Computed values

According to r2SCAN+U, AcCoAsO6 [C2] has a m* of holes at 20° from the c-axis of 3.1 m_e, an effective hole mass parallel to b of 4.4 m_e and a hole effective mass m_h* at 20° from the (100) normal of 10 m_e.
At the DFT (r2SCAN) level, Fe2Ni3Rh3 intermetallic [Pmmm] shows a minimum Ni–Ni interatomic distance of 2.54 Å, a nearest-neighbour Fe–Rh distance of 2.55 Å and a nearest-neighbour Ni–Rh distance of 2.55 Å.
According to DFT (r2SCAN), Ta5NiRu6 intermetallic [Immm] has a Re ε_r at 633 nm wavelength of 13 and an absorptive part ε_2 of the complex permittivity for 633 nm light of 31.
At the r2SCAN+rVV10 level, the cesium gallium plutonium chloride CsGaPu2Cl8 [P2/m] shows a nearest-neighbour Pu–Cl distance of 2.84 Å, a nearest-neighbour Ga–Cl distance of 3.17 Å and a nearest-neighbour Cs–Cl distance of 3.29 Å.
At the r2SCAN+rVV10 level, AgInGeTe4 [I-4] shows an incompressibility of 33 GPa.
According to DFT (r2SCAN), La3NiPt3 intermetallic [Imm2] has a cell volume per atom of 23.6 Å³ per atom.
According to DFT (r2SCAN), Zr3WN6 [Cmc21] has an elastic constant C11 of 384 GPa, an elastic constant C12 of 93.6 GPa, an elastic constant C13 of 105 GPa, an elastic constant C22 of 289 GPa, an elastic constant C23 of 107 GPa and an elastic constant C33 of 437 GPa.
At the DFT (r2SCAN) level, Y2Ru3Ir [P63/mmc] shows a CIELAB lightness L* of 84, a CIE 1976 a* coordinate of 0.00, a color parameter b* of 3 and a chroma in the CIE L*a*b* colour space of 3.
At the DFT (r2SCAN) level, the neodymium thulium sulfide NdTmS3 [P2_1/m] shows a shear elastic modulus of 41.6 GPa, an E of 107 GPa, a Poisson ratio (ν) of 0.29, a theoretical density of 5.99 g/cm³, a hydrostatic bulk modulus of 83.2 GPa and a universal anisotropy index A^U of 0.16.
At the DFT (r2SCAN) level, Zr4VFe5 intermetallic [P4/mmm] shows an unscreened free-carrier plasma energy ħω_p of 3.75 eV, a smallest principal value of unscreened ħω_p of 2.14 eV, a ħω of the lowest plasmon of 17.12 eV, a solar absorptance at zero transmittance of 41 %, a visible light transmission (VLT) through a 10 nm film of 22 % and a spectral width of the hyperbolic regime of 0.00 eV.
According to DFT (r2SCAN), SrNi4In intermetallic [F-43m] has a Bader volume averaged over Sr sites of 15.1 Å3, a Bader volume averaged over Ni sites of 14.2 Å3 and a Bader volume averaged over In sites of 18.7 Å3.
At the r2SCAN+rVV10 shifted to the HSE06 gap level, the lead mercury bromide PbHgBr4 [C2/m] shows a zero-frequency electronic refractive index of 2.20, a high-frequency dielectric constant ε_∞ of 4.85, a real part of the complex refractive index at 589 nm of 2.32, a long-wavelength refractive-index anisotropy of 0.077, a 589 nm birefringence of 0.082 and a photon energy at which the direct absorption coefficient reaches 1 μm⁻¹ of 3.14 eV.
At the DFT (r2SCAN) level, Y5Pd2Al4 intermetallic [Pbam] shows an average Bader charge of Y of 1.50 e, an average Bader charge of Pd of -1.91 e and an average Bader charge of Al of -0.92 e.
At the DFT (r2SCAN) level, Mn22GeC6 [P-1] shows a worst-axis resistivity scaling figure of merit ρ_0 × λ of 54.8 ×10⁻¹⁶ Ω m².
At the DFT (r2SCAN) level, BaFe2P4 [I4/mmm] shows a per-atom electron population of the occupied Ba(5p) states of 6.0, a barycentre of the filled part of the Ba 5p band referenced to the Fermi energy of -13.28 eV, a per-atom electron population of the occupied Fe(3d) states of 7.0, a barycentre of the filled part of the Fe 3d band referenced to the Fermi energy of -2.31 eV, a per-atom electron population of the occupied P(3p) states of 3.7 and a barycentre of the filled part of the P 3p band referenced to the Fermi energy of -4.33 eV.
At the r2SCAN+rVV10 level, C20H16Cl2N4O8Pt [P-1] shows an elastic constant C24 of 4.7 GPa, an elastic constant C25 of 4.3 GPa, an elastic constant C26 of 8.1 GPa, an elastic constant C34 of 5.0 GPa, an elastic constant C35 of -4.4 GPa and an elastic constant C36 of 2.5 GPa.